Calculated properties

cluster of 3 Al atoms on adsorbate-free Ge(100) in the p(2×2) buckled-dimer reconstruction, unreacted with the surface | r²SCAN+rVV10 (remark: this method missed its lab check; may include a change of the surface itself) | energy of the heaped or upright form less the flat-lying form 1.85 eV
Co 2-mer on monolayer hexagonal BN, unreacted with the surface | r²SCAN+rVV10 (remark: this method missed its lab check) | energy of the heaped or upright form less the flat-lying form -0.42 eV